## S at the Σ19 (116)[1-10] symmetric tilt grain boundary in bcc Mo, substituting on the most compressed Mo site, one solute atom per 0.61 nm²
r2SCAN meta-GGA results
remark: this method missed its lab check
solute segregation energy, referenced to a substitutional site in bulk Mo (negative values favour segregation): -2.82 eV